Compound; Space group; Case; Theory; ΔE_f [eV/atom]; experimental value
tetragonal Cr₂OsO₆; P4₂/mnm; -; r²SCAN; -1.88; -
tetragonal NiOsAl₂; P4/mmm; spin polarisation off; r²SCAN; -0.59; -
UMg2Au2; I4/mmm; -; GGA-PBE; -0.23; -
tetragonal Li₂MnBeP₂; P4/nmm; -; r2SCAN+rVV10; -0.67; -
Ba3ZnON2; P4/mmm; -; HSE; -1.02; -
orthorhombic ordered K₁.₅Na₀.₅CuAs; Pmm2; -; r²SCAN; -0.43; -
monoclinic CeNbN₃; P2₁/m; -; r²SCAN; -1.44; -
tetragonal CsAgCl₃; I4/mmm; -; HSEsol; -1.18; -
triclinic RbP₃O₈; P1; -; r²SCAN; -2.24; -
Sc3US4; R-3m; -; r2SCAN+rVV10; -2.04; -
triclinic Al₂TiO₅ (dialuminium titanium pentaoxide); P1̄; -; r2SCAN+rVV10; -3.36; Al2TiO5 (Cmcm): formation enthalpy = -2625.5 kJ/mol, or -3.4014 eV/atom (298 K)
BaPbHfO4; Pnma; -; HSEsol; -2.73; -
trigonal GdAl₂Si₂C₄; P3̄m1; -; r²SCAN; -0.22; -
hexagonal LiBe₃AlO₅; P6₃mc; -; r²SCAN; -2.96; -
rhombohedral Sr₃V₂O₈ (strontium orthovanadate); R3̄m; -; PBE0; -2.98; -
Ba2Ag5Zn5; Amm2; -; r²SCAN; -0.23; -